rev-vdW-DF2//r2SCAN+rVV10 gives the etch step (*O)3Si(OH) + H2O(g) + NH3(g) → (*O)2Si(OH)2 + *OH + NH3(g) (H2O breaking the Si-O back bond, with NH3 as the proton's relay) on α-cristobalite SiO2(101) surface with 4.9 single silanols/nm² (computational cell spanning 1.63 nm² in the surface plane) (remark: r2SCAN+rVV10 missed its lab check on barriers) an activation barrier (from the adsorbed state) of 1.04 eV, a transition-state energy (relative to the separated reactants) of -0.22 eV and a reverse barrier (from the adsorbed products) of 0.20 eV.